Calculated properties

zinc-blende GaSb (F-43m), B migration by the interstitial mechanism, path: the lowest for long-range travel, charge +1 / r²SCAN (remark: a rival form or path lies close; not checked against measurements) / minimum eigenvalue of ΔP<sub>ij</sub> = P<sub>ij</sub>(saddle) − ⟨P<sub>ij</sub>(ground state)⟩, averaged over orientations, P being the elastic dipole tensor (positive for expansion) -2.0 eV / middle principal value of the elastic dipole difference between the transition state and the orientational average of the ground state, positive for expansion 2.8 eV / ΔP<sub>max</sub>, largest principal elastic dipole of the transition state after subtracting the orientation-averaged ground-state dipole (positive for dilatation of the crystal) 9.8 eV
individual Cs atom on a free-standing 1H-WS<sub>2</sub> monolayer in which O occupies one S site of the upper S plane / HSE06+rVV10 on r2SCAN+rVV10 geometries (remark: the same calculation in r2SCAN+rVV10 missed its lab check) / binding energy at the most stable site, relative to the free atom (positive = bound) 2.15 eV / saddle-point energy for permeation relative to the free atom 11.81 eV / energy relative to an adatom on the pristine sheet at its deepest site -0.51 eV / transition-state energy of through-layer migration, adatom on the pristine layer as reference 13.45 eV
Σ51 (117)[1-10] symmetric tilt grain boundary in fcc Cu, pulled along its normal at 0 K with the lateral lattice held, 48-site bicrystal 2.5 Å across at its narrowest with boundaries 12 Å apart / RPBE (remark: not checked against measurements) / σ<sub>ideal</sub>/σ<sub>ideal</sub>,bulk − 1, bulk pulled the same way in its primitive cell -32.1 %
structurally distorted (100)-oriented cubic TaN with a bare surface, C atom (bonded to 3 H and C; one of 3 alike) of intact adsorbed GaEt3, areal coverage of 0.65 per square nanometer / r2SCAN on r2SCAN+rVV10 geometries (remark: the thin slab distorts; the surface is metastable, as it has a lower form) / Bader effective charge of carbon in the ground state -0.04 e / atoms-in-molecules (AIM) charge on C with the core vacancy present and its charge counted -1.10 e / adsorbate's uptake of Bader electrons in response to core ionisation (overstates the charge transfer) 0.37 / initial-state C 1s CLS range over like atoms (max − min) 0.48 eV